Formula & Symmetry & Case & Method & Calculated band gap [eV] \\
\hline
orthorhombic Y₄AlGaSn₄ & Pmmm, no. 47 & 1 + 1 superlattice & BLYP & 0.00 \\